formula; symmetry; case; method; remark; result; observed
Al₃As₂Sb; I4̄m2, No. 119; neutral Al vacancy (V(Al)) (next to 4 As), 54-atom cell, chemical potentials of the pure elements; SevenNet-l3i5 (machine-learned potential); -; defect formation energy 1.8 eV; -
NaLiTaNbO6; C2; neutral Cu interstitial, 30-atom cell; r2SCAN meta-GGA; -; "net spin moment of the cell 1 μB; largest spin moment on one atom 0.303 μB"; -
SrCaCd4Sb4; C2/m; (010) surface, 9.4 Å film; DFT (PBEsol); -; "mean distance to the nearest neighbour 2.904 Å; distance between the film's outermost nuclei 7.499 Å; shortest distance between two atoms 2.800 Å"; -
delafossite CuInO2; R-3m; (11-20) surface, 6.7 Å film; PBE+D3; doubtful: the gap is so narrow that the bands may be crossed or inverted; computed band gap 0.1 eV; -
Ir₂Co (0001); P3̄m1, No. 164; t_film = 19.1 Å; WC; -; "density of states within about 0.2 eV of the Fermi level 1.259 states/eV per atom; spin polarisation near the Fermi level -12.63 %; largest spin moment on one atom 1.512 μB"; -
Ag (112̄0); R3̄m, No. 166; t_film = 7.2 Å; r2SCAN+rVV10; doubtful: it includes the strain energy of another functional's geometry; surface energy 1.3 J/m2; Ag (Fm-3m): mean surface energy 1.1 J/m² (at the melting point)
CuZrSiP (100); P4/nmm, No. 129; t_film = 7.1 Å; DFT (PBEsol); -; density of states within about 0.2 eV of the Fermi level 0.483 states/eV per atom; -
ordered Hg₀.₅Zn₀.₅Te; R3m, No. 160; -; PBEsol+D3; -; computed band gap 0.0 eV; -
Al₂CuMg; Cmcm, No. 63; Au replacing Cu (Au(Cu)), doped with 12.5% gold; r2SCAN meta-GGA; -; density of states within about 0.4 eV of the Fermi level 0.254 states/eV per atom; -
ordered Sr₀.₅Ca₀.₅H₂ (100); Pmn2₁, No. 31; t_film = 7.5 Å; DFT (PBE); -; "distance between the film's outermost nuclei 6.257 Å; shortest distance between two atoms 2.166 Å"; -
KYC4; C2/m; (010) surface, 9.7 Å film; DFT-LDA; -; ionization energy 5.7 eV; -
CoNiSi2; Pmn21; (010) surface, 5.2 Å film; DFT (PBEsol); -; density of states within about 0.2 eV of the Fermi level 1.005 states/eV per atom; -
ordered W₀.₇₅Mo₀.₂₅S₀.₂₅Se₁.₇₅; P3m1, No. 156; Bi replacing W (Bi(W)) (site 1 of 3), doped with 11.1% bismuth; vdW-DF-cx; -; computed gap between filled and empty levels 0.000 eV; -
AlCu; -; (100) film, about 9 Å thick, with Ti for the outermost Al; DFT (PBEsol); -; work function 3.7 eV; -
BaSrFe4P3Br3; Amm2; -; PET-OMat-S (machine-learned potential); -; bulk modulus 35 GPa; -
Al₃YN₄; Cmmm, No. 65; -; DFT-LDA; -; computed band gap 1.7 eV; -